DFT results

Task: estimate the LAK on r2SCAN geometries result for an O atom (neighbours Ga at 1.81 Å (which has 3 O), Zn at 1.96 Å (4 O), In at 2.19 Å (6 O); 3.05 Å from the defect) at an O vacancy (charge +1; the missing O was bonded to 2 Ga and 1 Zn; nearest metals Ga at 1.8 Å, Zn at 2.0 Å, Ga at 2.6 Å, Ga at 3.0 Å and Zn at 3.5 Å) in amorphous InGaZnO4 (cooled at 3 K/ps) (remark: not checked against measurements; a learned potential made the glass; this form is never the stable one in HSE06).
Answer: contact hyperfine parameter for O-17 -58.2 MHz, ¹⁷O HFC tensor principal value of least magnitude -44.7 MHz, ¹⁷O hyperfine coupling A$_{yy}$ (intermediate-magnitude principal value) -45.0 MHz and largest-magnitude principal value of the ¹⁷O hyperfine tensor -85.0 MHz